In₃PAsSb in Cm, no. 8
functional: r²SCAN
shortest distance from P to its first shell of neighbours: 2.563 Å
longest distance from P to its first shell of neighbours: 2.603 Å

LiNiFeF6 in P321
functional: PBE+U
largest spin moment on one atom: 4.420 μB

LuNi₄P₂ in P4₂/mnm, no. 136, (100) biaxial strain, ε = +1.5%
functional: MACE-MPA-0 (machine-learned potential)
volume: 12.9 Å³ per atom

In₂AlAs₂Sb in Imm2, no. 44
functional: PET-OMat-S (machine-learned potential)
remark: without LO-TO splitting
highest zone-center phonon: 316 cm⁻¹